{"formula": "TiI4 adsorbed on amorphous Al2O3 with 7.2 OH per nm²", "case": "coverage 0.90 per nm², intact", "xc": "r2SCAN+rVV10", "remark": "partly dissociated, with a bond stretched by over 18%; one small patch, and a learned potential made the glass; the surface is metastable, as it has a lower form; a bond of the surface opens", "energy cost of deforming the surface to its adsorbed geometry [eV]": 3.14, "ΔE_def of the adsorbate [eV]": 2.41, "adsorbate-surface interaction energy relative to the deformed fragments [eV]": -7.30, "E_ads,nl (nonlocal dispersion part of the adsorption energy) [eV]": -0.72, "adsorption-induced change in zero-point energy [eV]": 0.01, "highest-frequency harmonic mode of the adsorbate [cm^-1]": 322}
{"formula": "an isolated pair of neutral Mn and Pd atoms", "case": "lowest electronic state found, relative to the separate atoms", "xc": "scalar-relativistic PBE0", "remark": "not checked against measurements", "interatomic potential at 1.2 Å [eV]": 44.86, "interatomic potential at 1.3 Å [eV]": 28.57, "interatomic potential at 1.4 Å [eV]": 18.37, "interatomic potential at 1.5 Å [eV]": 11.11, "interatomic potential at 1.6 Å [eV]": 6.273, "interatomic potential at 1.8 Å [eV]": 0.990}
{"formula": "a-HfO2 (6.7 OH/nm²)", "case": "reaction O-[C3H9Si]* + Hf(NMe2)4 → O-Hf(NMe2)3* + [C3H9Si]NMe2 (Hf(NMe2)4 = tetrakis(dimethylamido)hafnium) at a full inhibitor layer of hexamethyldisilazane (bound by SiMe3(NHSiMe3) + H* → SiC3H9* + SiC3H11N; 2.5 per nm²), less one molecule per cell,, 1.19 nm² cell, gas at 10 Pa", "xc": "transition-state theory on r2SCAN+rVV10", "remark": "not checked against measurements; from a constrained structure, not a true saddle; one patch of a glass that a learned potential made; other bonds change too; with estimated vibrations", "log10 of the site-normalised net rate (s⁻¹) at 150 °C, parallel reactions not considered": -7.4, "log10 of the site-normalised net rate (s⁻¹) at 250 °C, parallel reactions not considered": -7.4, "log10 of the site-normalised net rate (s⁻¹) at 350 °C, parallel reactions not considered": -7.5}
{"formula": "divanadium nitride", "sg": "P-31m", "case": "Al_i", "xc": "optB86b-vdW on r2SCAN geometries", "remark": "not checked against measurements", "dissolution energy of Al, referenced to bulk Al [eV]": 5.13}
{"formula": "an antiparallel bilayer of MoS2 sliding from AbA BaB to AbA CbC stacking", "case": "sites lettered from the bottom, anions in capitals", "xc": "optB86b-vdW", "remark": "not checked against measurements; sensitive to the choice of valence shells", "interlayer binding energy Eb (AbA BaB stacking) [meV Å⁻²]": 25.15, "barrier to interlayer sliding (initial stacking AbA BaB) [meV per unit cell]": 21.46, "interlayer sliding barrier per unit area starting from the AbA BaB configuration [meV Å⁻²]": 2.480, "activation energy for interlayer sliding from AbA CbC stacking [meV per unit cell]": 5.89, "maximum interlayer shear traction on sliding away from AbA BaB stacking [MPa]": 567}
{"formula": "hydroxylated monoclinic ZrO2(-111), with 4.5 bridging OH per nm², after adsorbing 3.0 HF per nm²", "case": "removal of one surface atom as ZrF4(g), 1.33 nm² cell", "xc": "HSE06//r2SCAN+rVV10", "remark": "not checked against measurements; a rebuilt layer, which a real surface needn't reach; an upper bound", "energy of removal at the most favourable site found, using surface ligands where any are needed [eV]": 6.44}
{"formula": "gaseous GaMeCl2", "case": "name: dichloro(methyl)gallium", "xc": "ωB97M-V//ωB97X-D3(BJ)", "Cl(3p) character of the hole left by vertical ionisation [%]": 59, "C(2p) character of the hole left by vertical ionisation [%]": 33, "√⟨r²⟩ of the orbital emptied upon vertical ionization [Å]": 2.2}
{"formula": "C on an interfacial Si site (coherent interface, C54 TiSi2(001) / O-terminated α-quartz SiO2(0001))", "case": "substituting on the most open Si site, one solute atom per 0.59 nm², matched at 1:1 surface cells, rotated by 0.1°, SiO2 strained by -2.9% and -3.4%, with a the shortest axis and c the longest", "xc": "r2SCAN", "remark": "not checked against measurements; an idealized interface, with no sites tried inside the SiO2; the solute relaxes over 1 Å off that site", "E_seg relative to a substitutional site in bulk TiSi2 (negative if bound) [eV]": -1.42}
{"formula": "SiHCl3 on the mixed silicon/titanium-terminated Ti5Si3 (0001) surface", "xc": "rev-vdW-DF2", "remark": "this method missed its lab check; the program warned about an electronic state", "ΔE_ads (negative for stable adsorption) [eV]": -2.62, "E_form (ref. HCl(g), SiH4(g), H2(g)) [eV]": -5.04}
{"formula": "antiparallel bilayer HfSe2 sliding from AbC AcB to AbC BaC stacking", "case": "under a vertical pressure of 1 GPa, sites lettered from the bottom, anions in capitals", "xc": "optB86b-vdW", "remark": "not checked against measurements", "lattice constant a (taken from the isolated layer and kept fixed) [Å]": 3.728, "shift in the vacuum electrostatic potential step, Δ(V_above − V_below) [mV]": -182.3, "switchable out-of-plane polarization P_2D (half the absolute change in dipole per area) [pC/m]": 0.807, "C11 component of the monolayer's 2D stiffness tensor [N/m]": 73.1, "C12 component of the monolayer's 2D stiffness tensor [N/m]": 13.6}
{"formula": "ZnInGaO4", "sg": "R3m", "case": "Na on Zn's site, ordered model, charge -1, no free-carrier scattering, 1e20 defects/cm³", "xc": "PBEsol (partly with r2SCAN force constants) + T-matrix and Boltzmann transport", "remark": "the same calculation in r2SCAN missed its lab check on dopants that give free carriers; the defect's scattering is probably a little low; the change in the bonds probably reaches beyond the atoms calculated; the real, disordered material conducts heat much less well", "average phonon-defect scattering rate at 0.5 THz due to force-constant changes only [ns⁻¹]": 0.015, "average phonon-defect scattering rate at 1 THz due to force-constant changes only [ns⁻¹]": 0.22, "average phonon-defect scattering rate at 1.5 THz due to force-constant changes only [ns⁻¹]": 1.6, "average phonon-defect scattering rate at 2 THz due to force-constant changes only [ns⁻¹]": 5.3, "average phonon-defect scattering rate at 3 THz due to force-constant changes only [ns⁻¹]": 49, "average phonon-defect scattering rate at 4 THz due to force-constant changes only [ns⁻¹]": 27}
{"formula": "clean Si0.5Ge0.5(001)-(2×1) strained to Si (−2.0%)", "case": "reaction SiH2Cl2(g) → SiHCl2* + H* (dissociative adsorption) at the two atoms of one dimer (bare Si and bare Si), 2.36 nm² cell", "xc": "transition-state theory on HSE06-D3(BJ)//r2SCAN+rVV10", "remark": "r2SCAN+rVV10 missed its lab check on barriers; one random arrangement of the alloy", "log₁₀ of the rate of crossing the barrier from the gas, per free site, in s⁻¹, at p = 1 Torr and T = 400 °C": 3.3, "log₁₀ of the rate of crossing the barrier from the gas, per free site, in s⁻¹, at p = 1 Torr and T = 600 °C": 2.9, "log₁₀ of the rate of crossing the barrier from the gas, per free site, in s⁻¹, at p = 1 Torr and T = 800 °C": 2.7, "log₁₀ of the rate of crossing the barrier from the gas, per free site, in s⁻¹, at p = 1 Torr and T = 1000 °C": 2.5, "log10 of the rate constant in s⁻¹ from the adsorbed state at 400 °C": 9.8, "log10 of the rate constant in s⁻¹ from the adsorbed state at 600 °C": 10.2}
{"formula": "Cu2O(100) surface bearing 5.6 bridging OH groups per nm², representing the native oxide of copper", "case": "reaction O-H* + hexyne → O-(hexyne·H)* (hexyne = 3-hexyne), 1.43 nm² cell", "xc": "rev-vdW-DF2//r2SCAN+rVV10", "remark": "r2SCAN+rVV10 missed its lab check on barriers; a lower path may exist", "activation energy Ea referenced to the adsorbed state [eV]": 1.33, "ETS − E(separated reactants) [eV]": 0.69}
{"formula": "bare W(110)", "case": "C atom (bonded to 3 F and C; C-F 1.33 to 1.39 Å, C-C 1.50 Å) of intact adsorbed hexafluoroacetylacetone (enol), coverage 0.88 per nm²", "xc": "PBEsol ΔSCF on r2SCAN+rVV10 geometries", "remark": "its lab check passed, but had no case like this", "carbon 1s electron binding energy below the Fermi level after calibration against a single experimental peak [eV]": 291.48}
{"formula": "fluorinated bixbyite In2O3(111), with 3.4 F per nm²", "case": "reaction In* + 3 F* + 2 Ga(NMe2)3(g) → In vacancy + InF(NMe2)2(g) + 2 GaF(NMe2)2(g) at a top In atom (originally bonded to 3 O and 3 F), 1.78 nm² cell", "xc": "rev-vdW-DF2//r2SCAN+rVV10", "remark": "r2SCAN+rVV10 missed its lab check on which materials etch", "overall ΔE per removed atom [eV]": 4.98}
{"formula": "AlN(0001) slab with a mixed top termination of 75% Al–OH and 25% Al–H2O", "case": "Hf atom (in Cl3Hf; bonded to 3 Cl, and to 3 O of the surface) of reacted HfCl4 (split into Cl3Hf (on O) and Cl (with no bond to the surface)), coverage 1.00 per nm²", "xc": "r2SCAN on r2SCAN+rVV10 geometries", "remark": "the slab has an unscreened polarization field; the surface is metastable, as it has a lower form; other products may be lower", "ground-state QTAIM charge of Hf [e]": 2.55, "Q_Bader of Hf (final state, incl. core-hole charge) [e]": 2.60, "increase in the adsorbate's Bader electron population with the core hole (an overestimate of the charge transfer)": 0.34}
{"formula": "palladium at the commensurate interface between Cu(111) and the Ta-terminated (0001) surface of trigonal Ta2N", "case": "one solute atom per 0.72 nm², matched at 13:9 surface cells, rotated by 13.9°, Ta2N strained by -1.2% and -1.2%", "xc": "r2SCAN", "remark": "not checked against measurements; an idealized interface, with no sites tried inside the Ta2N; the conductor would break within itself first", "E_seg,FS (solute, bulk Cu substitutional site to Ta2N fracture surface, negative if bound) [eV]": -0.47}
{"formula": "Rh2Si", "sg": "Pnma", "case": "0.2 at.% excess Rh", "xc": "r2SCAN + transition-state theory with r2SCAN vibrations", "remark": "this method missed its lab check on diffusion in compounds; a lower path may exist", "Arrhenius activation energy of the b-axis net-transport diffusion coefficient (not the tracer one) of Si at 300 °C [eV]": 2.97, "log10 of the mass-transport (non-tracer) diffusion coefficient of Si along the b axis in cm²/s at 100 °C": -43.7, "log10 of the mass-transport (non-tracer) diffusion coefficient of Si along the b axis in cm²/s at 300 °C": -30.0, "log10 of the mass-transport (non-tracer) diffusion coefficient of Si along the b axis in cm²/s at 400 °C": -26.1, "D0 of Si for net transport (not tracer), ∥ b [cm²/s]": 0.0001, "activation volume ΔV* of the net-transport diffusion coefficient of Si along b (not the tracer coefficient) [atomic volumes]": 0.90}
{"formula": "Pd5SnSi", "sg": "P4/mmm", "case": "r2SCAN structure", "xc": "HSE06 + Boltzmann transport with a constant mean free path", "remark": "not checked against measurements", "relative resistivity change in a transverse magnetic field (orbital effect, averaged over three axes, B times mean free path of 100 T nm) [%]": 2.8, "relative resistivity change in a transverse magnetic field (orbital effect, averaged over three axes, B times mean free path of 1000 T nm) [%]": 61, "orbital LMR at B × MFP = 100 T nm (mean of three axes) [%]": 0.75, "orbital LMR at B × MFP = 1000 T nm (mean of three axes) [%]": 17}
{"formula": "gas-phase electron-impact dissociative ionization SnCl3(OCH2CF3) + e⁻ → OCH2CF3⁺ (rearranged) + SnCl3 + 2e⁻", "xc": "PBE0-D3(BJ)//ωB97X-D3(BJ)", "remark": "not checked against measurements", "thermochemical onset at 0 K [eV]": 10.87}
{"formula": "loss of one I atom from adsorbed Al(CH3)ClI to the Al/Sc-terminated Al3Sc(111) surface, leaving Al(CH3)Cl* and I*", "xc": "rev-vdW-DF2", "remark": "this method puts whole depositions too far uphill", "ΔE of reaction with adsorbates at infinite separation [eV]": -0.15}
{"formula": "a Si dangling bond (backed by three O) near the interface of SiO2 on Si(001) under 1.5% biaxial compression", "case": "3.3 Å into the amorphous SiO2 from interface 2, Fermi level at the VBM of Si, against H2 molecules", "xc": "HSE06", "remark": "one site in one model; not checked against measurements", "E_f from the H-passivated site, q = +1 [eV]": 1.98, "E_f from the H-passivated site, q = 0 [eV]": 1.97, "E_f from the H-passivated site, q = -1 [eV]": 3.36}
{"formula": "non-crystalline In-Ga oxide of metal composition In:Ga = 1:1", "case": "O atom (bonded to 2 In and 1 Ga; 2.84 Å from the defect) at an O vacancy holding two H (charge +2; as one H on metal and a hydroxyl; the missing O was bonded to 1 In and 2 Ga; nearest metals Ga at 1.8 Å, Ga at 1.9 Å, In at 2.4 Å, Ga at 3.4 Å and In at 3.8 Å)", "xc": "r2SCAN", "remark": "not checked against measurements; a learned potential made the glass; without the cell's charged background, about 0.2 eV higher per unit of positive charge; with the core hole its sign may differ", "initial-state O 1s binding energy relative to the average for oxygen in the defect-free film [eV]": 0.36, "initial-state ΔBE(O 1s) vs. the same atom without the defect [eV]": 0.31}
{"formula": "α-quartz SiO2(0001) with 9.7 geminal silanols per nm²", "case": "etch step (*O)2Si(OH)2 + HCl(g) + H2O(g) → (*O)2SiCl(OH) + H2O(g) + H2O(g) (HCl replacing OH, with H2O as the proton's relay), 1.44 nm² cell", "xc": "r2SCAN+rVV10", "remark": "the saddle covers only a later part of the step", "net Bader charge on the reacting Si atom at the saddle point [e]": 3.28, "net Bader charge on the reacting Cl atom at the saddle point [e]": -0.77}